Simulation summary

crystal  space group  system  method  remark  result
scandium indium tin carbide Sc4InSnC2  P-6m2  (11-20) surface, 6.6 Å thick film  SevenNet-0 (machine-learned potential)  -  surface energy 1.2 J/m²
Y2ZnIn  Fm-3m  (110) surface, 10.3 Å film  r2SCAN meta-GGA  -  surface energy 1.1 J/m²
Ba2Hf2ZrO8  C2/m  -  DFT (PBEsol)  -  elastic Debye temperature 331.1 K; highest zone-centre vibration of the computed cell 643.5 cm⁻¹
yttrium molybdenum tungsten sulfide Y5MoWS12  C2  -  r2SCAN meta-GGA  -  density 4.253 g/cm³; mean distance to the nearest neighbour 2.548 Å; lattice constant a 14.88 Å; lattice constant b 6.896 Å; lattice constant c 8.863 Å; β of the conventional cell 107.8 °
Al4Se3STe2  Cm  -  DFT (PBEsol)  -  shear modulus (Hill average) 17.53 GPa; Young's modulus (Hill average) 42.66 GPa; highest zone-centre vibration of the computed cell 444.7 cm⁻¹; energy of mixing from Al2Se2Te and Al2S2Te in the I41md structure 0.596 meV/atom; Poisson's ratio (Hill average) 0.216; longitudinal speed of sound in a polycrystal 3.539 km/s
WMo3Se7Te  Pm  -  HSE06+D3(BJ)  -  computed widest gap near the Fermi level 1.280 eV; computed gap between filled and empty levels 1.280 eV
InGa3Al2As6  P1  neutral As interstitial, 24-atom cell  HSE06 hybrid DFT  doubtful  net spin moment of the cell 0.000 μB; largest spin moment on one atom 0.000 μB
KZnP  P-6m2  (11-20) surface, 12.1 Å film  r²SCAN+rVV10  -  ionization energy 3.8 eV